Compound	Space group	System	Theory	Mean electron mass [electron masses]
SnBiSbTe₄	#12	2D sheet, 1-layer	rVV10	0.10
NaAgPdH₄	#119	-	RPBE	0.33